Relaxed structures from a DFT study of a Ga vacancy near the interface of SiO2 on the polar faces of Al0.25Ga0.75N

They can include metastable forms and reference structures, such as a clean host or a free molecule. Learned potentials proposed many of the starting structures, and made any amorphous part.

A periodic cell (Al20Ga58H6N75O73Si33, charge +2, net moment 1 μB), relaxed in r2SCAN:
265
Lattice="11.4786 0 0 -0.4415 11.4701 0 0.8757 -0.6175 24.9292" pbc="T T T"
N 2.334 8.824 0.421
N 8.54 7.182 0.522
N 4.645 11.062 0.598
N 9.446 4.157 0.715
N 3.348 5.695 0.75
N 0.207 6.428 0.713
N 5.446 7.932 0.703
N 6.311 4.957 0.811
N 1.897 0.392 0.854
N 10.387 1.114 0.941
N 7.254 1.913 0.859
N 4.171 2.681 0.903
N 1.068 3.371 0.865
N 10.778 9.555 0.861
N 7.803 10.323 0.857
Ga 4.111 9.301 1.238
Ga 3.759 0.842 1.317
Ga 8.115 5.423 1.339
Ga 1.96 7.023 1.278
Ga 10.347 7.704 1.262
Ga 7.252 8.52 1.343
Al 1.08 10.043 1.292
Ga 6.818 0.094 1.371
Ga 9.045 2.387 1.436
Ga 2.82 3.945 1.447
Ga 11.205 4.686 1.371
Al 5.046 6.198 1.444
Al 0.611 1.635 1.47
Ga 5.941 3.184 1.471
Al 9.506 10.842 1.466
N 10.309 7.717 3.239
N 4.138 9.225 3.238
N 1.132 9.974 3.211
N 6.804 0.091 3.318
N 3.754 0.853 3.284
N 0.651 1.631 3.334
N 11.208 4.682 3.309
N 8.08 5.453 3.294
N 5.039 6.225 3.321
N 2.009 7.008 3.265
N 7.191 8.485 3.286
N 9.468 10.786 3.337
N 9.005 2.4 3.377
N 5.941 3.21 3.393
N 2.844 3.986 3.371
Ga 1.978 0.321 3.892
Al 6.354 4.971 3.947
Al 3.291 5.74 3.931
Ga 0.2 6.476 3.896
Ga 8.55 7.233 3.939
Al 5.459 7.995 3.907
Al 2.412 8.755 3.901
Ga 10.811 9.501 3.895
Ga 4.602 11.024 3.937
Ga 10.352 1.11 3.965
Ga 7.235 1.877 3.987
Ga 4.16 2.649 3.955
Ga 1.066 3.42 3.966
Ga 9.434 4.201 3.96
Ga 7.688 10.277 3.955
N 1.97 0.336 5.836
N 6.356 4.967 5.838
N 3.262 5.749 5.83
N 5.454 8.03 5.817
N 2.434 8.734 5.827
N 10.797 9.517 5.849
N 10.346 1.097 5.903
N 7.216 1.834 5.93
N 4.148 2.644 5.893
N 1.026 3.434 5.896
N 9.473 4.208 5.901
N 0.215 6.446 5.867
N 8.546 7.254 5.893
N 7.645 10.313 5.918
N 4.63 11.008 5.909
Al 1.956 6.976 6.436
Al 6.79 0.087 6.522
Ga 3.727 0.841 6.495
Ga 0.649 1.613 6.495
Ga 9.011 2.392 6.48
Ga 5.923 3.185 6.51
Ga 2.813 3.949 6.473
Al 11.217 4.689 6.471
Ga 8.11 5.459 6.54
Ga 5.042 6.244 6.519
Ga 10.338 7.739 6.483
Al 4.169 9.253 6.473
Ga 1.087 10.03 6.474
Ga 9.447 10.772 6.513
Ga 7.206 8.52 6.559
N 1.956 6.947 8.335
N 0.682 1.565 8.441
N 9.005 2.373 8.401
N 2.844 3.906 8.411
N 11.214 4.657 8.355
N 10.311 7.763 8.429
N 4.21 9.227 8.385
N 1.099 10.092 8.44
N 6.775 0.114 8.453
N 3.703 0.885 8.453
N 5.888 3.225 8.465
N 8.065 5.438 8.495
N 5.094 6.245 8.514
N 9.431 10.753 8.478
N 7.167 8.513 8.552
Ga 2.408 8.746 8.922
Ga 10.344 1.102 9.002
Ga 7.23 1.914 9.039
Al 4.146 2.667 8.973
Ga 1.062 3.384 9.05
Ga 9.451 4.157 9.036
Ga 3.306 5.676 9.034
Ga 0.146 6.45 8.956
Al 1.995 0.362 9.076
Ga 8.554 7.233 9.121
Ga 10.818 9.523 9.096
Ga 7.637 10.326 9.14
Ga 4.573 11.037 9.051
Al 6.347 4.947 9.152
Al 5.442 8.001 9.176
N 4.121 2.722 10.818
N 2.382 8.64 10.846
N 10.361 1.115 10.909
N 0.175 6.466 10.884
N 2.045 0.378 11.032
N 7.353 2.161 10.963
N 1.026 3.304 10.998
N 9.481 4.087 10.95
N 3.232 5.706 11.019
N 4.309 10.932 11.009
N 6.338 4.931 11.118
N 8.591 7.198 11.058
N 10.905 9.54 11.089
Al 1.894 6.921 11.183
N 5.364 8.045 11.178
N 7.796 10.218 11.154
Ga 3.852 1.033 11.618
Al 0.614 1.543 11.584
Al 9.113 2.363 11.608
Ga 5.824 3.096 11.636
Ga 11.238 4.665 11.551
Ga 1.237 10.025 11.6
Ga 9.602 10.83 11.582
Ga 2.769 3.897 11.662
Ga 8.193 5.369 11.67
Ga 7.237 8.384 11.727
Al 3.928 9.222 11.706
Ga 4.98 6.178 11.829
Ga 10.376 7.713 11.772
O 6.987 11.022 12.153
O 5.114 1.901 13.068
O 2.575 9.691 13.093
O 11.756 0.962 13.203
H 2.812 3.817 13.176
O 9.308 2.096 13.299
O 11.38 5.137 13.291
H 10.536 7.856 13.288
O 8.678 5.255 13.394
O 7.49 8.833 13.492
O 9.143 11.014 13.638
O 4.969 6.004 13.652
Si 7.55 10.414 13.67
Si 10.339 1.074 13.978
Si 10.066 5.231 14.209
O 3.407 7.799 14.629
Si 5.134 2.373 14.653
O 6.348 3.465 14.741
Si 2.933 9.324 14.678
O 4.229 10.275 14.825
O 3.655 2.862 15.036
Si 4.14 6.389 14.983
O 6.751 10.923 14.96
O 10.098 3.97 15.212
O 2.903 5.352 15.239
O 10.076 6.536 15.204
O 10.643 1.432 15.518
O 5.451 1.177 15.678
O 1.102 3.293 15.658
Si 5.302 11.075 15.72
Si 2.615 3.851 15.782
O 1.783 9.505 15.787
O 7.721 5.578 15.9
Si 11.035 2.956 16.014
Si 7.093 4.071 16.067
Si 8.905 6.656 16.296
O 5.03 6.57 16.358
O 8.526 8.243 16.487
O 10.8 9.639 16.611
O 8.099 2.984 16.717
Si 0.845 9.339 17.121
O 5.896 4.252 17.152
O 5.097 10.535 17.222
O 2.952 3.829 17.338
Si 9.347 9.377 17.317
O 10.594 3.072 17.575
O 8.41 10.693 17.566
Si 5.561 5.745 17.688
O 9.424 6.195 17.763
O 0.966 7.875 17.85
Si 9.035 2.951 18.056
O 1.336 10.458 18.199
O 6.883 6.26 18.521
Si 3.085 4.612 18.723
O 4.352 5.625 18.747
Si 5.339 -0.451 18.771
O 8.876 1.555 18.828
O 9.767 8.906 18.814
Si 8.375 0.037 18.924
O 4.351 0.846 18.87
Si 8.395 5.756 18.938
O 8.536 4.141 19.049
O 1.779 5.531 18.971
O 6.8 0.043 19.192
Si 1.32 7.059 19.233
Si 1.589 -0.414 19.703
O 3.337 3.386 19.739
O 4.392 9.755 19.681
O 1.964 1.156 19.787
Si 3.458 1.786 19.872
O 2.546 7.846 19.938
Si 9.852 9.818 20.159
O 8.561 10.766 20.223
O 11.114 10.815 20.175
O 8.877 6.428 20.327
O 11.535 6.916 20.254
Si 3.226 9.127 20.641
O 2.118 10.305 20.765
Si 10.153 7.116 21.052
O 4.171 1.673 21.32
O 9.928 8.701 21.306
O 5.87 -0.31 22.061
O 3.625 8.677 22.174
Si 5.081 1.025 22.426
O 10.155 6.486 22.585
O 6.305 1.918 23.081
O 1.631 7.235 23.205
O 6.104 8.61 23.165
O 11.574 4.222 23.298
O 10.184 1.908 23.428
O 5.444 3.989 23.365
O 8.914 4.18 23.367
O 2.835 4.592 23.374
O 7.44 6.203 23.441
O 1.527 0.856 23.501
O 4.798 6.459 23.487
Si 2.706 8.369 23.504
O 8.204 -0.578 23.577
O 8.676 8.303 23.6
Ga 6.025 10.349 23.572
O 10.337 10.317 23.609
O 4.095 0.557 23.653
Ga 1.279 5.515 23.693
Si 9.036 6.744 23.719
O 1.955 9.817 23.655
Si 10.288 3.451 23.831
Ga 7.182 4.209 23.804
Ga 11.265 0.565 23.891
Si 4.271 4.972 23.898
Si 6.17 7.229 23.87
Si 2.674 -0.105 24.027
Si 8.869 9.84 24.014
H 8.15 1.263 24.764
H 5.105 2.112 24.816
H 1.967 2.747 24.768
H 11.592 9.031 24.77

A periodic cell (Al20Ga58H6N75O73Si33, charge +3), relaxed in r2SCAN:
265
Lattice="11.4786 0 0 -0.4415 11.4701 0 0.8757 -0.6175 24.9292" pbc="T T T"
N 2.327 8.819 0.438
N 8.513 7.159 0.504
N 4.644 11.048 0.612
N 9.423 4.137 0.709
N 3.317 5.694 0.737
N 0.179 6.431 0.716
N 5.439 7.91 0.702
N 6.263 4.878 0.758
N 1.91 0.396 0.858
N 10.391 1.107 0.949
N 7.247 1.884 0.885
N 4.154 2.67 0.95
N 1.054 3.373 0.864
N 10.778 9.545 0.858
N 7.801 10.304 0.864
Ga 10.311 7.695 1.244
Ga 4.111 9.277 1.227
Ga 3.764 0.826 1.33
Ga 11.178 4.682 1.347
Ga 8.055 5.393 1.271
Ga 1.941 7.02 1.269
Ga 7.237 8.494 1.323
Al 1.079 10.043 1.278
Ga 6.816 0.064 1.375
Ga 9.037 2.372 1.423
Ga 2.807 3.95 1.438
Al 5.04 6.158 1.395
Al 0.619 1.631 1.459
Ga 5.929 3.151 1.503
Al 9.504 10.828 1.453
N 10.294 7.708 3.236
N 4.13 9.211 3.241
N 1.121 9.968 3.211
N 6.797 0.071 3.33
N 3.747 0.837 3.303
N 0.645 1.622 3.335
N 11.193 4.676 3.303
N 8.058 5.436 3.267
N 5.03 6.203 3.299
N 1.994 6.998 3.267
N 7.182 8.471 3.281
N 9.462 10.777 3.335
N 8.999 2.384 3.379
N 5.932 3.188 3.422
N 2.831 3.978 3.374
Ga 1.973 0.306 3.887
Ga 9.415 4.195 3.935
Al 6.34 4.959 3.935
Al 3.284 5.733 3.916
Ga 0.189 6.47 3.88
Ga 8.534 7.212 3.915
Al 5.448 7.974 3.886
Al 2.405 8.745 3.892
Ga 10.805 9.487 3.882
Ga 7.683 10.255 3.943
Ga 4.595 11.002 3.935
Ga 10.349 1.097 3.954
Ga 7.229 1.855 3.984
Ga 4.145 2.635 3.955
Ga 1.055 3.415 3.952
N 1.96 0.328 5.842
N 6.346 4.957 5.838
N 3.253 5.742 5.827
N 5.443 8.018 5.81
N 2.424 8.727 5.828
N 10.787 9.508 5.847
N 10.337 1.087 5.903
N 7.209 1.823 5.933
N 4.136 2.634 5.9
N 1.016 3.427 5.893
N 9.461 4.198 5.895
N 0.204 6.44 5.866
N 8.536 7.241 5.885
N 7.639 10.301 5.917
N 4.621 10.997 5.912
Al 1.948 6.971 6.427
Al 6.779 0.076 6.516
Ga 3.724 0.828 6.494
Ga 0.641 1.606 6.483
Ga 8.999 2.382 6.469
Ga 5.915 3.173 6.5
Ga 2.807 3.944 6.459
Al 11.207 4.685 6.455
Ga 8.097 5.451 6.527
Ga 5.032 6.236 6.508
Ga 10.325 7.73 6.469
Ga 7.194 8.507 6.542
Al 4.161 9.244 6.47
Ga 1.078 10.018 6.468
Ga 9.436 10.759 6.502
N 1.946 6.943 8.338
N 6.765 0.11 8.447
N 0.671 1.561 8.438
N 8.997 2.366 8.397
N 2.833 3.901 8.409
N 11.204 4.652 8.352
N 10.299 7.759 8.428
N 4.202 9.218 8.386
N 1.088 10.083 8.441
N 3.695 0.879 8.454
N 5.878 3.216 8.464
N 8.056 5.435 8.492
N 5.084 6.236 8.512
N 7.158 8.507 8.549
N 9.422 10.746 8.478
Ga 0.14 6.448 8.943
Ga 2.404 8.744 8.929
Ga 10.336 1.093 8.993
Al 4.138 2.657 8.963
Ga 1.055 3.376 9.029
Ga 9.437 4.149 9.021
Ga 3.298 5.672 9.022
Al 1.988 0.352 9.072
Ga 7.22 1.905 9.056
Al 6.336 4.938 9.143
Ga 8.541 7.23 9.109
Ga 10.812 9.517 9.091
Ga 7.625 10.321 9.121
Ga 4.565 11.026 9.091
Al 5.432 7.993 9.168
N 4.108 2.713 10.819
N 10.347 1.109 10.902
N 9.468 4.083 10.938
N 0.16 6.463 10.88
N 2.373 8.633 10.858
N 2.018 0.382 11.019
N 7.347 2.135 10.966
N 1.006 3.306 10.992
N 3.219 5.696 11.02
N 4.338 10.928 11.006
N 6.329 4.924 11.113
N 8.57 7.208 11.062
N 10.901 9.533 11.097
Al 1.886 6.919 11.186
N 5.358 8.04 11.174
N 7.79 10.249 11.155
Ga 11.228 4.666 11.544
Ga 3.867 0.99 11.589
Al 0.604 1.54 11.582
Al 9.088 2.355 11.602
Ga 5.833 3.063 11.64
Ga 2.768 3.887 11.625
Ga 1.244 10.032 11.611
Ga 9.622 10.832 11.602
Ga 8.174 5.365 11.665
Ga 7.207 8.381 11.737
Al 3.925 9.263 11.694
Ga 4.965 6.173 11.835
Ga 10.367 7.711 11.754
O 6.998 11.051 12.087
O 5.123 1.924 13.068
O 2.561 9.745 13.095
O 11.742 0.958 13.196
H 2.732 3.79 13.162
O 9.317 2.129 13.294
O 11.363 5.131 13.28
H 10.489 7.844 13.285
O 8.677 5.25 13.381
O 7.432 8.889 13.488
O 9.121 11.046 13.63
O 4.948 5.987 13.65
Si 7.533 10.464 13.683
Si 10.337 1.106 13.987
Si 10.058 5.237 14.215
Si 5.127 2.417 14.645
O 3.414 7.827 14.566
O 6.358 3.49 14.735
Si 2.94 9.354 14.676
O 4.246 10.291 14.82
O 6.733 11.011 14.945
O 3.64 2.94 14.973
Si 4.122 6.418 14.977
O 10.099 3.995 15.229
O 2.869 5.4 15.242
O 10.073 6.565 15.173
O 10.646 1.461 15.52
Si 5.722 -0.346 15.732
O 5.392 1.22 15.682
O 1.1 3.326 15.68
Si 2.611 3.894 15.793
O 1.823 9.521 15.814
O 7.729 5.617 15.869
Si 11.036 2.981 16.041
Si 7.097 4.109 16.061
O 5.014 6.61 16.344
Si 8.91 6.693 16.29
O 8.572 8.286 16.48
O 10.849 9.68 16.626
O 8.099 3.024 16.717
O 5.895 4.3 17.132
Si 0.888 9.379 17.159
O 5.104 10.581 17.23
O 2.997 3.841 17.332
Si 9.396 9.413 17.331
O 10.584 3.091 17.592
O 8.458 10.726 17.574
Si 5.557 5.79 17.678
O 9.431 6.209 17.743
O 0.993 7.911 17.88
Si 9.019 2.981 18.07
O 1.387 10.509 18.225
O 6.891 6.31 18.485
Si 3.109 4.621 18.73
O 4.359 5.657 18.741
Si 5.371 -0.455 18.804
O 8.85 1.588 18.837
O 9.817 8.936 18.823
Si 8.413 0.049 18.944
O 4.415 0.858 18.941
O 1.788 5.529 18.949
Si 8.395 5.796 18.927
O 8.522 4.18 19.05
O 6.845 -0.011 19.223
Si 1.337 7.056 19.246
O 3.377 3.404 19.746
O 4.416 9.729 19.674
Si 1.658 -0.39 19.75
O 2.073 1.163 19.921
Si 3.565 1.818 19.965
O 2.574 7.817 19.955
Si 9.915 9.843 20.175
O 8.63 10.801 20.237
O 11.172 10.847 20.197
O 8.876 6.489 20.299
O 11.547 6.897 20.261
Si 3.261 9.101 20.648
O 2.154 10.272 20.791
Si 10.163 7.125 21.054
O 9.989 8.717 21.314
O 4.376 1.807 21.368
O 5.864 -0.271 22.096
O 3.658 8.643 22.176
Si 5.241 1.146 22.526
O 10.117 6.458 22.569
O 5.367 4.14 23.244
O 1.596 7.286 23.229
O 6.126 8.621 23.187
O 6.431 1.962 23.293
O 11.509 4.251 23.304
O 10.2 1.888 23.421
O 8.821 4.101 23.389
O 2.769 4.657 23.368
O 7.413 6.218 23.414
O 1.56 0.865 23.517
O 4.713 6.558 23.529
Si 2.735 8.367 23.509
O 8.221 -0.576 23.588
O 8.713 8.306 23.591
O 10.357 10.316 23.643
Ga 6.036 10.356 23.572
O 4.142 0.649 23.676
Ga 7.065 3.758 23.728
Ga 1.213 5.556 23.677
Si 8.975 6.722 23.688
O 2.045 9.847 23.655
Si 10.238 3.439 23.815
Ga 11.296 0.564 23.878
Si 4.214 5.041 23.871
Si 6.169 7.212 23.853
Si 2.74 -0.071 24.022
Si 8.878 9.832 24.017
H 8.114 1.229 24.788
H 1.958 2.749 24.767
H 11.593 9.018 24.765
H 5.103 2.087 24.864

A periodic cell (Al20Ga58H6N75O73Si33, charge +3), relaxed in r2SCAN:
265
Lattice="11.4786 0 0 -0.4415 11.4701 0 0.8757 -0.6175 24.9292" pbc="T T T"
N 2.302 8.812 0.431
N 8.487 7.155 0.513
N 4.618 11.04 0.599
N 9.4 4.133 0.69
N 6.241 4.872 0.743
N 3.296 5.686 0.721
N 0.157 6.422 0.698
N 5.417 7.905 0.692
N 1.881 0.388 0.852
N 10.367 1.102 0.942
N 7.219 1.878 0.875
N 4.127 2.663 0.936
N 1.03 3.366 0.851
N 10.749 9.536 0.855
N 7.776 10.3 0.863
Ga 10.29 7.684 1.235
Ga 4.086 9.269 1.212
Ga 3.735 0.819 1.313
Ga 11.154 4.674 1.334
Ga 8.032 5.381 1.263
Ga 1.916 7.007 1.257
Ga 7.212 8.49 1.319
Al 1.052 10.035 1.267
Ga 6.788 0.059 1.364
Ga 9.013 2.368 1.407
Ga 2.781 3.942 1.425
Al 5.017 6.149 1.381
Al 9.48 10.825 1.447
Al 0.593 1.626 1.452
Ga 5.901 3.146 1.488
N 10.273 7.689 3.225
N 4.103 9.194 3.225
N 1.1 9.952 3.199
N 6.771 0.058 3.323
N 3.722 0.825 3.287
N 0.626 1.612 3.325
N 11.17 4.659 3.289
N 8.031 5.418 3.255
N 5.005 6.186 3.286
N 1.971 6.979 3.258
N 7.157 8.457 3.281
N 9.439 10.763 3.333
N 8.972 2.376 3.36
N 5.902 3.178 3.407
N 2.809 3.962 3.363
Ga 1.948 0.293 3.872
Ga 10.326 1.097 3.925
Ga 4.119 2.62 3.946
Ga 1.032 3.405 3.942
Ga 9.393 4.182 3.923
Al 6.316 4.943 3.926
Al 3.26 5.713 3.906
Ga 0.165 6.448 3.871
Ga 8.514 7.187 3.892
Al 5.416 7.954 3.864
Al 2.379 8.725 3.877
Ga 10.786 9.467 3.857
Ga 7.656 10.245 3.921
Ga 4.561 10.986 3.91
Ga 7.204 1.852 3.959
N 1.939 0.301 5.828
N 6.325 4.936 5.833
N 3.232 5.712 5.821
N 5.409 7.985 5.791
N 2.402 8.697 5.817
N 10.775 9.475 5.824
N 10.321 1.083 5.878
N 7.184 1.814 5.904
N 4.114 2.608 5.896
N 0.998 3.411 5.884
N 9.441 4.182 5.882
N 0.18 6.413 5.861
N 8.519 7.205 5.866
N 7.615 10.28 5.933
N 4.585 10.969 5.887
Ga 8.973 2.37 6.443
Al 1.924 6.938 6.416
Ga 1.063 9.992 6.449
Ga 9.454 10.754 6.419
Al 6.725 0.081 6.451
Ga 3.696 0.803 6.488
Ga 0.63 1.591 6.46
Ga 5.889 3.153 6.498
Ga 2.784 3.915 6.463
Al 11.184 4.656 6.456
Ga 8.078 5.417 6.527
Ga 5.005 6.201 6.504
Ga 10.303 7.702 6.454
Ga 7.163 8.446 6.461
Al 4.135 9.216 6.453
N 1.925 6.901 8.326
N 6.727 0.091 8.387
N 0.666 1.534 8.413
N 8.969 2.353 8.369
N 2.821 3.861 8.417
N 11.184 4.615 8.356
N 10.265 7.731 8.417
N 4.185 9.176 8.373
N 1.064 10.045 8.428
N 9.432 10.736 8.43
N 3.68 0.832 8.456
N 5.865 3.178 8.466
N 8.038 5.403 8.502
N 5.068 6.2 8.519
N 7.132 8.458 8.515
Ga 7.625 10.276 8.678
Ga 10.319 1.101 8.932
Ga 0.113 6.417 8.927
Ga 2.382 8.701 8.903
Al 1.965 0.315 9.049
Al 4.126 2.615 8.972
Ga 1.04 3.343 9.042
Ga 9.422 4.116 9.034
Ga 3.276 5.632 9.026
Ga 7.213 1.873 9.053
Ga 8.517 7.197 9.107
Ga 10.788 9.482 9.07
Ga 4.551 10.975 9.085
Al 6.318 4.895 9.151
Al 5.409 7.957 9.159
N 10.352 1.154 10.816
N 4.111 2.644 10.829
N 2.352 8.578 10.829
N 11.599 6.45 10.858
N 1.986 0.328 11.018
N 7.348 2.015 10.975
N 1.004 3.259 11.02
N 9.465 4.047 10.972
N 3.189 5.642 11.031
N 4.363 10.852 11.017
N 6.316 4.867 11.128
N 8.526 7.2 11.062
N 10.862 9.512 11.067
Al 1.852 6.867 11.183
N 5.333 7.985 11.183
O 7.503 -0.136 11.312
Ga 3.846 0.907 11.509
Al 0.584 1.494 11.544
Ga 11.228 4.643 11.545
Al 9.081 2.311 11.611
Ga 5.844 2.988 11.644
Ga 1.234 9.965 11.587
Ga 2.767 3.815 11.678
Ga 8.166 5.297 11.672
Al 3.893 9.203 11.694
Ga 9.832 10.951 11.692
Ga 4.92 6.079 11.833
Ga 10.332 7.691 11.766
Ga 7.088 8.065 11.915
N 7.824 10.926 12.197
O 11.477 0.489 13.028
O 5.217 1.966 13.127
O 2.556 9.588 13.089
H 2.793 3.757 13.194
O 9.269 1.853 13.293
O 11.441 5.207 13.254
H 10.482 7.879 13.28
O 8.747 5.391 13.368
O 7.554 8.82 13.483
O 5.096 6.159 13.651
Si 7.644 10.342 13.981
Si 10.287 0.919 14.129
Si 10.133 5.3 14.191
O 9.084 10.94 14.418
Si 5.246 2.492 14.68
O 6.46 3.587 14.745
Si 2.916 9.419 14.717
O 3.761 8.057 14.753
O 3.869 10.702 14.909
O 3.78 3.038 15.048
Si 4.309 6.547 15.024
O 6.466 10.723 14.955
O 10.15 3.962 15.091
O 3.025 5.551 15.21
O 10.189 6.562 15.225
O 10.964 1.538 15.429
O 1.212 3.536 15.608
O 5.603 1.331 15.744
Si 5.571 -0.268 15.781
Si 2.741 4.046 15.772
O 1.724 9.388 15.782
O 7.843 5.625 15.911
Si 11.178 3.083 15.953
Si 7.2 4.128 16.095
Si 9.011 6.704 16.32
O 5.191 6.609 16.4
O 8.604 8.29 16.449
O 8.214 3.02 16.69
O 10.845 9.713 16.687
O 6.021 4.289 17.199
Si 0.88 9.365 17.184
O 3.056 3.99 17.325
Si 9.382 9.423 17.337
O 4.987 10.602 17.258
O 10.702 3.15 17.502
O 8.437 10.733 17.548
Si 5.671 5.777 17.745
O 9.533 6.266 17.784
O 0.972 7.921 17.942
Si 9.154 2.992 18.027
O 1.441 10.512 18.203
O 6.997 6.301 18.55
Si 5.371 -0.397 18.829
O 8.995 1.59 18.786
Si 3.168 4.683 18.761
O 4.455 5.675 18.795
O 9.742 8.919 18.834
Si 8.438 0.089 18.913
O 4.41 0.905 18.97
O 8.663 4.179 19.022
O 1.853 5.582 19.017
Si 8.508 5.796 18.956
O 6.86 0.099 19.147
Si 1.378 7.098 19.305
Si 1.662 -0.376 19.723
O 3.376 3.429 19.742
O 4.468 9.799 19.741
O 2.043 1.188 19.891
Si 3.533 1.847 19.979
O 2.63 7.879 19.96
O 11.17 10.822 20.131
Si 9.891 9.845 20.167
O 8.618 10.825 20.219
O 8.964 6.45 20.349
O 11.614 6.943 20.347
Si 3.288 9.162 20.679
O 2.162 10.32 20.79
Si 10.211 7.148 21.109
O 9.98 8.739 21.325
O 4.309 1.817 21.401
O 5.868 -0.246 22.08
O 3.655 8.699 22.21
Si 5.205 1.146 22.53
O 10.153 6.491 22.626
O 5.357 4.154 23.217
O 1.6 7.27 23.204
O 6.119 8.618 23.17
O 6.386 1.973 23.298
O 11.497 4.233 23.283
O 2.755 4.651 23.35
O 10.174 1.881 23.407
O 8.807 4.102 23.367
O 7.405 6.216 23.407
O 1.538 0.862 23.503
O 4.7 6.558 23.515
Si 2.71 8.369 23.515
O 8.196 -0.577 23.588
O 8.686 8.306 23.594
O 10.332 10.314 23.637
Ga 6.011 10.352 23.557
O 4.123 0.603 23.674
Ga 7.053 3.772 23.718
Ga 1.193 5.546 23.661
Si 8.963 6.726 23.702
O 1.981 9.832 23.664
Si 10.22 3.432 23.798
Si 6.157 7.211 23.84
Ga 11.274 0.561 23.878
Si 4.196 5.041 23.854
Si 2.704 -0.085 24.018
Si 8.855 9.833 24.016
H 8.085 1.222 24.778
H 1.932 2.738 24.754
H 11.562 9.015 24.762
H 5.083 2.085 24.85
